First-principles data

Calculations on a periodically ordered alloy containing 1 Sc_Al per 2 Al lattice sites in aluminum nitride (AlN) (No. 186) (wurtzite, charge-neutral AlScN2 cell, space group P3m1, Sc occupying entire (0001) planes, (10-10)[-12-10] shear with all other stress components relaxed) with r2SCAN yield a shear-induced dilatation at 17.5% shear strain of -1.9 %, a shear-induced dilatation at 19.2% shear strain of -2.5 % and a shear-induced dilatation at 21% shear strain of -3.5 %.
With rev-vdW-DF2, we obtain for the H_Al defect in the topmost plane of the Al-terminated (110) surface of Al3Ta (H sits at the side of the vacancy, whose formation is included) (remark: this method missed its lab check on pure metals) a substitution energy (H taken from gaseous ½ H2, Al returned to solid Al) of 0.93 eV and a segregation energy E_seg with respect to the same type of site at a depth of 5.3 Å (negative if this site is favoured) of -1.32 eV.
Calculations on a Zn atom (bonded to 4 O at 1.91 to 2.00 Å) (the lower in coupling of 2 such) in amorphous multicomponent oxide with In, Ga and Zn cations in a mole ratio of 3:1:2 (melt-quench model no. 1, without defects) with HSE06 on r²SCAN geometries (remark: such values missed their lab check; a learned potential made the glass) yield a ⁶⁷Zn quadrupole coupling C_Q (eQV_zz/h) of 14.8 MHz.
With r²SCAN on HSE06 geometries, we obtain for Mg on Al's site next to interstitial H in alpha-Al2O3 (R-3c) (charge -1, spin 1/2, about C3 symmetry, nucleus: Al with 6 O at 1.83 to 2.02 Å, 3.65 Å from the atom with the most spin, mean of 3 alike) (remark: this charge is never the stable one) a ²⁷Al nuclear quadrupole coupling constant (NQCC) of 2.13 MHz and a spin density integrated over the atom's Voronoi cell of 0.001 electrons.
Calculations on S on the O site complexed with interstitial H in monoclinic hafnium oxide (charge +1, on the O site with 3 Hf at 2.04 to 2.14 Å, atom: S with 5 Hf at 2.37 to 3.20 Å and 8 O at 2.67 to 3.02 Å, part of the defect) with HSE06 ΔSCF on r²SCAN geometries (remark: such values missed their lab check, which had only other elements) yield a ΔE_B(S 2p) relative to S_O (q = 0) of 0.32 eV.
Calculations on Sn on Ge's site next to interstitial H in diamond-cubic Ge (Fd-3m) (net spin 0 μB at charge +1 and 1 μB at charge 0, in a metastable form at charge 0) with HSE06 (remark: one charge is never the lowest (negative U); the pair isn't bound at some charges; depends on the cell's size; such energies were too low in their lab check) yield an optical ionization energy (vertical) for electron detrapping from charge 0 of 0.10 eV and a vertical emission energy for radiative hole capture at charge state 0 of 0.69 eV.
With r²SCAN on r²SCAN+rVV10 geometries, we obtain for a surface O atom (bonded to H and 5 Mg; donating 2 H bonds to O; 0.2 Å above the adsorbate-free surface's top heavy atom) beside reacted acetylacetone (enol) (split into C5H7O2 (on Mg) and H (on O)) on bare MgO (100) substrate (adsorbed at a surface density of 0.71 × 10¹⁴ per cm²) (remark: other products may be lower) a ground-state QTAIM charge of O of -1.56 e and a final-state Bader charge of O, including the core-hole charge of -0.95 e.
With DD-RSH-CAM, we obtain for Co on the B site in h-boron nitride (No. 194) a nearest-neighbour Co–N distance, charge state +1 of 1.88 angstrom, a cobalt displacement from the lattice site in the +1 charge state of 1.13 angstrom, a nearest-neighbour Co–N distance, charge state 0 of 1.80 angstrom, a cobalt displacement from the lattice site in the 0 charge state of 0.99 angstrom, a nearest-neighbour Co–N distance, charge state -1 of 1.87 angstrom and a cobalt displacement from the lattice site in the -1 charge state of 1.12 angstrom.
Calculations on dissociative electron attachment to gas-phase C2F3Br yielding F⁻ and CF2CBr (parent molecule: bromotrifluoroethylene) with r²SCAN-D4//ωB97X-D3(BJ) (remark: not checked against measurements) yield a thermochemical reaction threshold ΔE(0 K) of 1.58 eV.
Calculations on the SiH2OC(CH3)(CHC(CH3)(O)) adsorbate on Mo(110) with rev-vdW-DF2 yield a q_Bader(ads) of -1.78 e, a ΔΦ upon adsorption (1 adsorbate per 1.12 nm²) of -0.72 eV and a highest harmonic vibrational frequency of the adsorbate of 3026 1/cm.
Calculations on a single gas-phase pair of neutral Ca and Cs atoms (in the lowest electronic state located) with scalar-relativistic r²SCAN yield a highest occupied molecular orbital (HOMO) energy at r = 0.25 Å of -4.63 eV, a highest occupied molecular orbital (HOMO) energy at r = 0.3 Å of -5.27 eV, a highest occupied molecular orbital (HOMO) energy at r = 0.35 Å of -4.51 eV, a highest occupied molecular orbital (HOMO) energy at r = 0.4 Å of -4.78 eV, a highest occupied molecular orbital (HOMO) energy at r = 0.45 Å of -4.33 eV and a highest occupied molecular orbital (HOMO) energy at r = 0.5 Å of -3.76 eV.
Calculations on Co(acac) adsorbed on Co/Si-terminated CoSi(100) (acac: acetylacetonate) with rev-vdW-DF2 yield a q_Bader(ads) of -1.15 e, a ΔΦ upon adsorption (1 adsorbate per 1.17 nm²) of -0.43 eV and a highest harmonic vibrational frequency of the adsorbate of 3065 1/cm.
With HSE06, we obtain for an O vacancy holding one H in amorphous In-Ga-Zn oxide (In:Ga:Zn = 4:1:1) (mean over sites) (remark: a learned potential made the glass; not checked against measurements; leaves out levels buried in the valence band, so may be too shallow; some of its traps are shallow in r2SCAN, and may ionise in a larger cell) a position of the filled Kohn-Sham defect state relative to the CBM, q = -1 of -0.70 eV.
With PBEsol on HSE06 geometries, we obtain for interstitial C next to interstitial F in 4H-SiC (P63mc) (4H polytype, charge -2, spin 1/2, about Cs symmetry) a total spin population on the C atoms of 0.74 electrons, a total spin population on the F atoms of 0.00 electrons and a total spin population on the Si atoms of 0.26 electrons.
Calculations on Fe on the Ta site in tantalum(V) nitride (Ta3N5) (No. 63) (Wyckoff 4c, CN = 6 (N), d_avg = 2.08 Å) with r²SCAN with HSE06 band edges (remark: such peaks were too low in GaN; this method missed its lab check on levels) yield a PL band maximum ħω_max for radiative capture of a CBM electron in charge state -1 of 0.75 eV.
Calculations on atomic N adsorbed on Rh(111) precovered with 4.0 NH per nm² (1.01 nm² cell) with rev-vdW-DF2 yield a nearest-neighbour N_ads–Rh_surf distance of 1.90 angstrom.